Simulation summary

Formula	Space group	lab value	Method	Result
bcc In	-	In (A6, I4/mmm): density 7.31 g/cm³ (298 K)	PBEsol	crystal density 7.398 g/cc; average nearest-neighbor distance ⟨d_NN⟩ 3.223 angstrom; a 3.722 angstrom; average In-site bond length (8 nearest neighbors) 3.223 angstrom
NaBa3N	P63/mmc	-	r2SCAN	volume per atom 43.6 Å^3/atom